Computed values

With DFT-PBEsol, we obtain for ordered Sc-for-Ti substitution (1 per 8 Ti sites) in titanium nitride (Fm-3m, #225) (neutral Ti7ScN8 cell of symmetry Fm-3m) a mean a-axis lattice parameter in terms of the host cell of 4.232 Å.
Calculations on ordered Sn-for-In substitution (1 per 8 In sites) in indium phosphide (F-43m, #216) (neutral In₇SnP₈ supercell, space group F-43m) with DFT-PBEsol yield a mean a-axis lattice parameter in terms of the host cell of 5.913 Å.